We ran r2SCAN+rVV10 on SiF4-adsorbed hydroxylated bixbyite In2O3 (111) surface, 3.4 bridging OH groups/nm² (coverage 0.56 per nm², intact) and found that its shortest interfacial F-In bond, adsorbate F to substrate In is 2.26 Å, its shortest interfacial Si-O bond, adsorbate Si to substrate O is 1.68 Å, its O-H(surf)···F hydrogen bond length (shortest, H···F) is 1.76 Å and its largest Δd(Si-F) on adsorption is 0.179 Å.